* TiSn9O20 in C2/m: r2SCAN volume 11.9 Å³ per atom